Computed values

[r2SCAN+rVV10] Cs3CoO3F [P2_1/m, no. 11]: calculated direct band gap = 1.32 eV
[HSE06 hybrid DFT] FrTlI2Br2 [C2/c, no. 15]: calculated direct band gap = 2.21 eV
[HSE06 hybrid DFT] calcite-type GaBO3: calculated direct band gap = 6.26 eV
[r2SCAN meta-GGA] NaInS2 [P2, no. 3]: calculated direct band gap = 0.94 eV
[HSE06 hybrid DFT] cubic Rb2KHoF6 (remark: 4f levels left out): calculated direct band gap = 8.33 eV
[HSE06 hybrid DFT] BaBe2Se3 [Cmcm]: calculated direct band gap = 3.37 eV
[HSE06 hybrid DFT] KAuO2 [Pmmm, no. 47]: calculated direct band gap = 3.40 eV
[HSE06 hybrid DFT] K2NaScP2 [Ibam, no. 72]: calculated direct band gap = 2.26 eV
[HSE06 hybrid DFT] Na2BiAsO6 [R-3, no. 148]: calculated direct band gap = 1.57 eV
[r2SCAN+U] CsMnF4 [P4/mbm, no. 127]: calculated direct band gap = 1.48 eV
[r2SCAN meta-GGA] Li8IrO6 [R-3]: calculated direct band gap = 0.38 eV
[HSE06 hybrid DFT] Mg3BN3 [P4/mmm, no. 123]: calculated direct band gap = 1.50 eV
[HSE06 hybrid DFT] BaHfBr6 [P6_3/m, no. 176]: calculated direct band gap = 4.31 eV
[r2SCANh] RbLiHfO3 [C2/m]: calculated direct band gap = 5.21 eV, D_calc = 5.68 g cm⁻³, formation energy ΔEcp relative to the most competing phases = 40 meV atom⁻¹
[HSE06 hybrid DFT] Li3Al2(PO4)3 [P1]: calculated direct band gap = 7.19 eV
[HSE06 hybrid DFT] KI [Pm-3m, no. 221]: calculated direct band gap = 4.82 eV; vs observed: KI (Fm-3m): band gap = 6.3 eV (direct)
[HSE06 hybrid DFT] CsAuF3 [I4/mmm, no. 139]: calculated direct band gap = 1.80 eV
[HSE06+D3] PtO2 [I4/m, no. 87]: calculated direct band gap = 2.56 eV, D_calc = 9.72 g cm⁻³, formation energy ΔEcp relative to the most competing phases = 99 meV atom⁻¹; vs observed: PtO2 (P-3m1): density = 10.2 g/cm³
[HSE06 hybrid DFT] SrIn2S4 [Cmcm, no. 63]: calculated direct band gap = 1.88 eV
[r2SCAN+rVV10] Tl3VO4 [Imm2]: calculated direct band gap = 2.73 eV
[HSE06 hybrid DFT] AgTaXe2I6 [Fm-3m, no. 225]: calculated direct band gap = 1.86 eV, D_calc = 5.28 g cm⁻³, formation energy ΔEcp relative to the most competing phases = 157 meV atom⁻¹
[r2SCAN+U] MgCo(TeO3)2 [Pmc2_1, no. 26]: calculated direct band gap = 3.29 eV
[HSE06 hybrid DFT] ordered Cs0.25Rb0.5Li0.25Cl [P4/mmm, no. 123]: calculated direct band gap = 6.40 eV
[HSE06 hybrid DFT] NaBiSe2 [R-3m, no. 166]: calculated direct band gap = 1.81 eV